compound  space group  case  theory  remark  result
WO2(TeO3)  Cc, monoclinic  -  r²SCAN  -  elastic stiffness C44 46.2 GPa; elastic stiffness C55 38.4 GPa; elastic stiffness C66 23.8 GPa; elastic stiffness C15 -1.5 GPa; elastic stiffness C25 -10.2 GPa; elastic stiffness C35 -11.0 GPa
rhombohedral scandium trifluoride  R-3c, rhombohedral  -  r²SCAN  -  static εr 7.5
DyBi2O4Cl  P4/mmm, tetragonal  -  r²SCAN  -  maximum phonon frequency 593 1/cm; average phonon wavenumber 260 1/cm; Debye temperature from the mean lattice vibrational frequency 498 K; width of the largest phonon bandgap 0 1/cm; energy of zero-point lattice vibrations 48.3 meV atom⁻¹; specific heat at constant volume at 298 K 0.250 J g⁻¹ K⁻¹
Ba3CoSb2O9  P-3m1, trigonal  -  r²SCAN+U and PBEsol+U  -  static εr 19.0
Cu2GaAlSe2S2  C2  -  r²SCAN  -  elastic stiffness C46 -0.9 GPa
CsLaZnTe3  Cmcm, orthorhombic  -  r²SCAN+rVV10  -  specific heat at constant volume at 298 K 0.204 J g⁻¹ K⁻¹
anticotunnite magnesium silicide  -  CB electrons  r²SCAN with spin–orbit coupling  The undoped crystal's own electrons and holes change the coefficient by 10 μV/K or more up to 10²⁰ per cm³ at 300 K, up to 10²¹ at 600 K and up to 10²¹ at 900 K, and the second set's often at heavier doping and lower temperature too. Those values, of which some even have their sign reversed, hang on the overlap, and on giving electrons and holes the same relaxation time. r2SCAN can close a real gap  Seebeck coefficient at 600 K and a carrier concentration of 1e+18 cm⁻³ 9 μV K⁻¹; Seebeck coefficient at 600 K and a carrier concentration of 1e+19 cm⁻³ 9 μV K⁻¹; Seebeck coefficient at 600 K and a carrier concentration of 1e+20 cm⁻³ 6 μV K⁻¹; Seebeck coefficient at 600 K and a carrier concentration of 1e+21 cm⁻³ -22 μV K⁻¹
CdZn4Se4S  Imm2  -  r²SCAN  -  percent change in lattice parameter a per 1% change in volume 0.35; percentage b-axis strain at 1% volumetric strain 0.34; Δc/c0 in percent at a ΔV/V0 of 1% 0.32